Calculated properties

diamond-cubic Ge, hafnium substitutional (Hf_Ge), neutral, Hf relaxed off-center, resembling a vacancy-interstitial pair; DFT-HSE06 (remark: rough, as its electronic state depends on the k-points); distance from Hf to Ge (the 3 nearest Ge among the neighbors of Hf and of its starting site): 2.64 Å; stretching force constant between Hf and Ge (the 3 nearest Ge among the neighbors of Hf and of its starting site): 6.6 eV/Å²; distance from Hf to Ge (the 4th to 6th nearest Ge among the neighbors of Hf and of its starting site): 2.68 Å; stretching force constant between Hf and Ge (the 4th to 6th nearest Ge among the neighbors of Hf and of its starting site): 5.5 eV/Å²; distance from Hf to Ge (the 7th to 9th nearest Ge among the neighbors of Hf and of its starting site): 3.04 Å; stretching force constant between Hf and Ge (the 7th to 9th nearest Ge among the neighbors of Hf and of its starting site): 1.8 eV/Å²